PBEsol predicts that TiTa2O6 (space group C2/m) (C2/m ordered phase, 67% dissimilar pairs) (remark: doubtful) has an E_form of -2.9 eV per atom.